Q: What does PBE0 give for InScY2N4(1 0 0) (I4/mmm) (thickness t = 11.9 Å)?
A: The CBM depth below vacuum is 2.41 eV.

Q: What does HSE06@PBE give for BiNaF4(11-20) (R-3m) (thickness t = 8.0 Å)?
A: The CBM depth below vacuum is 1.75 eV.

Q: What does GGA-PBE give for GeSiO4(1 0 0) (Pmn2_1) (thickness t = 5.6 Å)?
A: The CBM depth below vacuum is 5.23 eV.

Task: estimate the r2SCAN+rVV10 result for a sheet of GeBiSbTe4 (R3m) (1 layer) (remark: doubtful).
Answer: CBM depth below vacuum 4.21 eV

Q: What does HSE give for TiHfO4(1 0 0) (C2) (thickness t = 9.7 Å)?
A: The CBM depth below vacuum is 4.03 eV.

Q: What does rSCAN give for a 2D slab of Bi2MnTe4 (R-3m) (2L)?
A: The CBM depth below vacuum is 3.99 eV.

Task: estimate the RPBE result for the (100) surface of InGaTe5 (I-4) (7.9 Å film).
Answer: CBM depth below vacuum 3.97 eV

Q: What does LDA give for a sheet of ZrPCl (P3m1) (3 layers) (remark: doubtful)?
A: The CBM depth below vacuum is 3.91 eV.